Calculated properties

r2SCAN+rVV10 run on C26H22CuN8O12 (space group P-1) finished: other spins edge below the valence band top = 0.14 eV, other spins edge above the conduction band bottom = 1.13 eV
r²SCAN run on Sc4Pd2AuZn (space group R-3m, rhombohedral) finished: nearest neighbours (Sc–Pd) = 2.78 Å, nearest neighbours (Sc–Au) = 2.88 Å, nearest neighbours (Sc–Zn) = 2.88 Å